Compound; Symmetry; Functional; Result
K3SeF; Pnma; r²SCAN+rVV10; "density 2.75 g/cm³; cohesive energy 3.25 eV/atom"
Ac1 Pd3; P6_3/mmc; r2SCAN; "density 11.29 g/cm³; energy above competing phases 4 meV/atom; cohesive energy 4.70 eV/atom; states at Fermi level 0.36 per eV per atom"